First-principles data

GGA-PBE gives iron incorporated on the aluminum sublattice (FeAl) in Ti4Al2CN [P-3m1] (1 of 8 replaced) (remark: doubtful) an a-axis lattice constant of 3.023 Å, a lattice parameter c of 13.58 Å, an avg. dopant–NN distance (12 neighbors) of 2.905 Å and a relative change in mean atomic volume of -1.196 %.

GGA-PBE predicts that zinc incorporated on the indium sublattice (ZnIn) (site 2 of 2) in ordered Sc0.5In0.5N [P-3m1] (1 of 9 replaced) has an a-axis lattice constant of 3.254 Å, a lattice parameter c of 15.91 Å, an avg. dopant–NN distance (6 neighbors) of 2.318 Å and a relative change in mean atomic volume of -0.927 %.